Simulation summary

| Formula | Space group | Functional | Result |
|---|---|---|---|
| La7SbP5 | Cmcm | r2SCAN+rVV10 | EF-referenced center of mass of the occupied Sb 5p partial DOS -2.43 eV; phosphorus 3p occupation number per atom 3.8; EF-referenced center of mass of the occupied P 3p partial DOS -2.43 eV |
| BaCu2ZrSe4 | I222 | r2SCAN+rVV10 shifted to the HSE06 gap | RI (long-wavelength limit) 2.65; high-frequency dielectric constant 7.03; index of refraction at 589 nm 3.09; birefringence in the long-wavelength limit 0.053; optical birefringence at 589 nm 0.264; optical absorption edge at 1 μm⁻¹ (direct transitions only) 2.03 eV |
| La2Ir3PdAs4 | P-4m2 | r2SCAN | colour parameter L* 68; a* (CIELAB colour) 4; CIELAB yellow-blue coordinate b* -1; C*ab 4 |
| Sr2AgZnF8 | P-1 | r2SCAN | magnetization 0.065 T |
| KTaOI4 | C2 | r2SCAN+rVV10 | computed lowest direct bandgap including spin-orbit interaction 1.06 eV |
| SrLa4Te6 | Cmcm | r2SCAN+rVV10 | strontium electric field gradient (Vzz) 5.11 ×10²¹ V/m²; EFG asymmetry (Sr) 0.47; modulus of the strontium nuclear quadrupole coupling e²Qq/h 37.7 MHz; highest NQR transition frequency for Sr 6.16 MHz |
| La4Rh3Cu | Pmm2 | r2SCAN | bare intraband plasma frequency ħω_p 3.87 eV; lowest bare plasma energy over all polarisations 3.50 eV; lowest plasmon energy ħω_pl 10.35 eV; solar absorptance of an opaque sample 43 %; daylight transmittance of a 10 nm film 21 %; hyperbolic bandwidth 0.00 eV |
| CaEu(CN2)Br2 | Cm | r2SCAN | average net Bader charge per Ca atom 1.60 e; average net Bader charge per Eu atom 1.57 e; average net Bader charge per C atom 1.73 e; average net Bader charge per N atom -1.66 e; average net Bader charge per Br atom -0.79 e |